DFT results

With HSE06 hybrid DFT, we obtain for the point defect Co_Hf in monoclinic hafnium(IV) oxide (charge 0, spin 5/2, about C1 symmetry, nucleus: O with 3 Hf at 2.13 to 2.25 Å and 1 Co at 2.14 Å, 2.14 Å from the atom with the most spin) (remark: a lower, rearranged state exists) a site-projected net spin of p character (PAW sphere) of 0.065 electrons.
With HSE06 hybrid DFT, we obtain for N_O–V_Al in α-aluminum(III) oxide (R-3c) (charge -1, spin 1/2, about C1 symmetry, nucleus: O with 4 Al at 1.84 to 1.94 Å, 2.42 Å from the atom with the most spin) a site-projected net spin of p character (PAW sphere) of 0.020 electrons.